First-principles data

Calculations on YIn2SbTe6 (Pm) with r²SCAN+rVV10 yield a hole conductivity effective mass (directional harmonic mean) of 0.347 m₀.
Calculations on MoAg8 (I4/mmm) with DFT-HSE06 yield a N(E) within ~0.2 eV of EF of 0.268 states/eV per atom, a spin polarization near EF of -22.35 % and a highest spin moment of any atom of 3.436 μ_B.
With DFT-r2SCAN, we obtain for Cu2GeTe3 (Imm2) (-2.25% [001] uniaxial strain, lateral dimensions fixed) a N(E) within ~0.2 eV of EF of 0.153 states/eV per atom, a strain energy Es of 3.250 meV atom⁻¹ and a tension-positive uniaxial stress of -1.733 GPa.
With r²SCAN+SOC, we obtain for Zr3HfCN3 (P4mm) an average volume per atom of 12.2 Å³ per atom.